First-principles data

Task: estimate the r2SCAN result for Ac5Si3 (P63/mcm) (remark: the magnetic order is undecided).
Answer: maximum local magnetic moment 0.06 μB, magnetization 0.03 T, abs((N_↑ − N_↓)/(N_↑ + N_↓)) at EF 33 % and magnetic energy difference ΔE = E_other − EFM (lowest-energy other order) 1 meV per magnetic atom

Task: estimate the r2SCAN result for HfCd(001) surface (P4/nmm, No. 129) (slab: large).
Answer: r²SCAN ΔE_ads(O) 0.38 eV